DFT results

We ran HSE06@PBE on SnZnO2 (P4mm) and found that its theoretical smallest direct gap is 1.650 eV.
When B2 NiAl (Pm-3m) (+2% uniaxial strain along [110]) is calculated with PBEsol, the density of states within about 0.2 eV of the Fermi level is 0.415 states/eV per atom, the mean Fermi velocity is 7.033 10⁵ m/s, the energy relative to the unstrained cell is 3.798 meV/atom and the uniaxial stress, positive in tension is 5.056 GPa.